First-principles data

amorphous In-Ga-Zn oxide (In:Ga:Zn = 2:1:2), O atom (bonded to 3 Ga; to 1 In and 2 Ga without the defect; 3.75 Å from the defect) at interstitial H (charge -1; as a hydroxyl; nearest metals Ga at 2.3 Å, Zn at 2.4 Å, In at 2.9 Å, Zn at 3.1 Å and In at 3.3 Å) by LAK on r2SCAN geometries (remark: such values missed their lab check; a learned potential made the glass; the structure isn't a minimum in HSE06; metals trap two of the electrons, and in HSE06 such forms are almost never as stable as charge +1; includes a lasting rearrangement of the glass) -> C_Q(¹⁷O) 5.94 MHz
amorphous In-Zn oxide (In:Zn = 1:2), O atom (bonded to 2 In and 2 Zn; 3.13 Å from the defect) at interstitial H (charge -1; as H on metal; nearest metals Zn at 1.6 Å, Zn at 1.7 Å, In at 2.8 Å, Zn at 2.8 Å and Zn at 3.3 Å) by HSE06 on r2SCAN geometries (remark: such values missed their lab check; a learned potential made the glass; usually not the lowest form at this charge) -> C_Q(¹⁷O) 2.60 MHz
amorphous In-Ga-Zn oxide (In:Ga:Zn = 1:2:1), O atom (bonded to 2 Ga and 1 Zn; 2.82 Å from the defect) at an O vacancy holding two H (charge 0; as two H on metals; the missing O was bonded to 1 In, 1 Ga and 1 Zn; nearest metals Zn at 1.8 Å, Ga at 2.1 Å, In at 2.6 Å, Ga at 3.1 Å and Ga at 3.2 Å) by LAK on r2SCAN geometries (remark: such values missed their lab check; a learned potential made the glass) -> C_Q(¹⁷O) 4.70 MHz
amorphous oxide with a metal composition of In:Ga:Zn = 3:1:2, O atom (bonded to 2 In, 1 Ga and 1 Zn; 3.21 Å from the defect) at interstitial H (charge -1; as a hydroxyl; nearest metals Zn at 2.6 Å, In at 2.8 Å, Ga at 2.8 Å, In at 2.8 Å and Zn at 2.9 Å) by LAK on r2SCAN geometries (remark: such values missed their lab check; a learned potential made the glass; it may ionize in a larger cell; metals trap two of the electrons, and in HSE06 such forms are almost never as stable as charge +1) -> C_Q(¹⁷O) 3.42 MHz
amorphous In-Ga-Zn oxide (In:Ga:Zn = 4:1:1), O atom (bonded to 3 In and 1 Zn; 2.87 Å from the defect) at an O vacancy holding one H (charge +1; as H on metal; the missing O was bonded to 4 In; nearest metals In at 2.1 Å, In at 2.2 Å, In at 2.3 Å, In at 2.8 Å and In at 3.8 Å) by r2SCAN meta-GGA (remark: such values missed their lab check; a learned potential made the glass) -> C_Q(¹⁷O) 2.88 MHz, quadrupolar asymmetry 0.40
amorphous oxide with a metal composition of In:Ga:Zn = 1:3:6, O atom (bonded to 1 Ga and 3 Zn; 3.04 Å from the defect) at an O vacancy holding two H (charge +2; as one H on metal and a hydroxyl; the missing O was bonded to 4 Zn; nearest metals Zn at 1.8 Å, Zn at 2.1 Å, Zn at 2.7 Å, Zn at 2.9 Å and Ga at 3.5 Å) by LAK on r2SCAN geometries (remark: such values missed their lab check; a learned potential made the glass) -> C_Q(¹⁷O) 3.90 MHz
amorphous In-Ga-Zn oxide (In:Ga:Zn = 1:1:2), O atom (bonded to 1 Ga and 3 Zn; 3.26 Å from the defect) at an O vacancy (charge +2; the missing O was bonded to 4 Zn; nearest metals Zn at 2.2 Å, Zn at 2.5 Å, Zn at 2.6 Å, Ga at 3.3 Å and Ga at 3.6 Å) by r2SCAN meta-GGA (remark: such values missed their lab check; a learned potential made the glass) -> C_Q(¹⁷O) 2.89 MHz, quadrupolar asymmetry 0.89
amorphous Ga-Zn mixed oxide with a molar Ga-to-Zn ratio of 2:1, O atom (bonded to 2 Ga and 2 Zn at 1.84 to 2.47 Å), undefected host, quenched structure no. 5 by r2SCAN with semicore states (remark: such values missed their lab check; a learned potential made the glass) -> C_Q(¹⁷O) 3.10 MHz